IrO₂ [P4₂/mnm, tetragonal], V_Ir–He complex, He next to 6 O / r²SCAN / nearest He–O separation: 2.07 Å / off-centre distance of helium from the closest ideal iridium site (vacated): 0.00 Å